Q: What does PBE give for fluorite-type Sn2Pt?
A: The lowest optical phonon at the zone centre (negative if imaginary) is 121.3 cm⁻¹.

Q: What does LDA give for ordered Hg0.5Zn0.5Te (space group #156)?
A: The lowest optical phonon at the zone centre (negative if imaginary) is 26.71 cm⁻¹.

Q: What does PBE+D3(BJ) give for ordered W0.5Mo0.5Se2 (space group #187) (under biaxial strain of +4.5% in the (0001) plane)?
A: The lowest optical phonon at the zone centre (negative if imaginary) is 25.63 cm⁻¹.

Q: What does MACE-MPA-0 (machine-learned potential) give for Ba3HfPb2O9 (space group P4/mmm)?
A: The lowest optical phonon at the zone centre (negative if imaginary) is 49.47 cm⁻¹.